rhombohedral Gd₇RuI₁₂ [R3̄, no. 148], recoil-free γ-ray resonance absorption by gadolinium-155
functional: r²SCAN+rVV10
mean IS (vs. SmPd₃ source): 0.52 mm/s

rhombohedral SrAg₃S₃ [R3̄, no. 148]
functional: r2SCAN
CIE L*: 41
CIELAB a*: -3
CIE b*: -12
C* (CIELAB color): 12

rhombohedral Sc₃HfNi₈ [R3m, no. 160]
functional: r2SCAN
spectral extent of optical hyperbolicity: 0.00 eV
average imaginary part of the interband relative permittivity (800–2500 nm): 56

Bi2MgNiO6 [P21/c]
functional: r²SCAN+U
first-neighbor distance r(Ni–O): 2.05 angstrom
first-neighbor distance r(Mg–O): 2.07 angstrom
first-neighbor distance r(Bi–O): 2.16 angstrom

tetragonal Ba₂BiCuO₆ [I4/mmm, no. 139]
functional: r2SCAN
number of 3d electrons per copper atom in filled states: 9.0
occupied Cu 3d band center relative to the Fermi level: -2.87 eV
number of 2p electrons per oxygen atom in filled states: 5.1
occupied O 2p band center relative to the Fermi level: -2.10 eV

monoclinic PdAu₂Zn₆ [C2/m, no. 12]
functional: r2SCAN
ratio of absorption cross-section to particle volume for a small sphere suspended in water at wavelengths of 400 to 700 nm: 14 μm²/μm³
ratio of absorption cross-section to particle volume for a small sphere suspended in water at wavelengths of 700 to 1350 nm: 3.5 μm²/μm³

RbLiNbCl6 [P-31c]
functional: r²SCAN+rVV10
magnetization M: 0.11 μ_B/atom

Sr2AgCuF8 [P-1]
functional: r²SCAN+U
number of 4d electrons per silver atom in filled states: 9.3
mean energy of the filled silver 4d states measured from the valence band edge: -2.43 eV
number of 3d electrons per copper atom in filled states: 9.1
mean energy of the filled copper 3d states measured from the valence band edge: -3.17 eV
number of 2p electrons per fluorine atom in filled states: 5.7
mean energy of the filled fluorine 2p states measured from the valence band edge: -2.89 eV

Ni3Mo2O8(TeO3) [C2/m]
functional: r²SCAN+U
number of 5p electrons per tellurium atom in filled states: 1.9
mean energy of the filled tellurium 5p states measured from the valence band edge: -4.19 eV
number of 2p electrons per oxygen atom in filled states: 4.9
mean energy of the filled oxygen 2p states measured from the valence band edge: -3.01 eV

tetragonal CoMnGaO₄ [P4₁22, no. 91]
functional: r²SCAN+U
electron band mass: 1.30 m_e

orthorhombic Rh₈SbTe₂ [Immm, no. 71]
functional: r2SCAN
V_zz at the Sb nucleus: -1.29 ×10²¹ V/m²
EFG asymmetry parameter η at the Sb site: 0.61
magnitude of the Sb quadrupole coupling constant: 16.9 MHz
highest ν_NQR(Sb): 4.76 MHz
V_zz at the Te nucleus: 6.95 ×10²¹ V/m²
EFG asymmetry parameter η at the Te site: 0.30

hexagonal Y₃Mg₃PdZn₂ [P6̄2m, no. 189]
functional: r2SCAN
average Bader volume per Y atom: 18.6 Å3
average Bader volume per Mg atom: 8.9 Å3
average Bader volume per Pd atom: 44.3 Å3
average Bader volume per Zn atom: 37.6 Å3

rhombohedral Ba₂PdPtGa₆ [R3̄m, no. 166]
functional: r2SCAN
elastic constant C11: 133 GPa
elastic constant C12: 48.9 GPa
elastic constant C13: 40.5 GPa
elastic constant C33: 139 GPa
elastic constant C44: 42.9 GPa
elastic constant C14: -20.2 GPa

monoclinic PdAlTe₄ [C2/m, no. 12]
functional: r²SCAN+rVV10
ε_1 at 633 nm: -13
absorptive part ε_2 of the complex permittivity for 633 nm light: 20

Ti3Fe2Pd [P4/mmm]
functional: r2SCAN
shear modulus G: 59.0 GPa
E: 155 GPa
Poisson ratio: 0.32
ρ: 7.06 g cm⁻³
incompressibility K: 140 GPa
elastic anisotropy (universal index): 0.02

monoclinic Ti₂Nb₆Pt [C2/m, no. 12]
functional: r2SCAN
bare intraband plasma frequency ħω_p: 3.85 eV
lowest bare plasma energy over all polarisations: 3.70 eV
lowest plasmon energy ħω_pl: 13.14 eV
plasmonic quality factor −ε_1/ε_2 at 633 nm: 0.31
opaque-surface solar absorptance α_sol: 32 %
daylight transmission at 10 nm thickness: 16 %

trigonal SrCaPd₂Ga₂ [P3̄m1, no. 164]
functional: r2SCAN
product of resistivity and electron mean free path along the least favourable axis: 26.1 ×10⁻¹⁶ Ω m²

orthorhombic Sr₃Al₂Sn₂ [Immm, no. 71]
functional: r2SCAN
strontium 4d density of states at the Fermi energy per eV per strontium atom: 0.35
aluminum 3p density of states at the Fermi energy per eV per aluminum atom: 0.22
tin 5s density of states at the Fermi energy per eV per tin atom: 0.002
tin 5p density of states at the Fermi energy per eV per tin atom: 0.14

Ti6AuAl5 [P2/m]
functional: r2SCAN
elastic constant C11: 254 GPa
elastic constant C12: 70.2 GPa
elastic constant C13: 46.0 GPa
elastic constant C22: 228 GPa
elastic constant C23: 59.1 GPa
elastic constant C33: 263 GPa

trigonal Li₂CeN₂ [P3̄m1, no. 164]
functional: r2SCAN
bulk-to-shear modulus ratio: 1.74
longitudinal acoustic velocity: 6.45 km s⁻¹
transverse sound velocity: 3.68 km s⁻¹
average speed of sound: 4.09 km s⁻¹
T_D: 531 K
amorphous limit of the lattice thermal conductivity: 1.5 W m-1 K-1

trigonal NaMgFeF₆ [P321, no. 150]
functional: r²SCAN+U shifted to the HSE06 gap
refractive index for 589 nm light polarised normal to the c axis: 1.46
c-axis refractive index at 589 nm: 1.44

Sr2SiSe2S2 [P21/m]
functional: HSE06
calculated direct band gap: 3.53 eV
bandgap calculated with spin–orbit coupling (SOC): 3.21 eV

orthorhombic MgCoGa [Imma, no. 74]
functional: r2SCAN
CIE L*: 79
CIELAB a*: 1
CIE b*: 4
C* (CIELAB color): 4

K2NaVS4 [Pmn21]
functional: r²SCAN+rVV10 shifted to the HSE06 gap
real part of the refractive index for E ∥ a at 589 nm: 2.37
RI at 589 nm (along b): 2.35
c-axis refractive index at 589 nm: 2.37